Computed values

## RbLiMn2As2 (space group P4/nmm, no. 129)
DFT (r2SCAN) results
largest atomic moment: 4.07 μB
magnetisation: 0.00 T
lead of parallel spins over the best other order: -381 meV per magnetic atom

## Ca15Zn4BeO20 (space group P1, no. 1)
r2SCANh results
theoretical band gap: 4.5 eV

## Mg3In28CrN32 (space group P1), (1-10) surface, no spin
DFT (r2SCAN) results
surface energy: 1.3 J/m²

## WB6O12 (space group R-3, no. 148)
DFT (r2SCAN) results
density: 2.91 g/cm³
cohesive energy: 6.61 eV/atom

## Cu2HgIn2S5 (space group Cm, no. 8), (20-1) slab
DFT (r2SCAN) results
surface energy: 0.4 J/m²

## SiS2 (space group Ibam)
hybrid DFT (HSE06) results
theoretical least direct gap: 4.66 eV
density: 1.60 g/cm³
energy above competing phases: -443 meV/atom
observed: SiS2 (orthorhombic, Ibam): density = 2.02 g/cm³

## MnSc5Nb6O24 (space group P-1)
DFT (r2SCAN) results
largest atomic moment: 3.27 μB
magnetisation: 0.00 T
lead of parallel spins over the best other order: -1 meV per magnetic atom

## Sr4As2O (space group I4/mmm, no. 139)
DFT (r2SCAN) results
density: 4.46 g/cm³
energy above competing phases: -41 meV/atom
cohesive energy: 4.10 eV/atom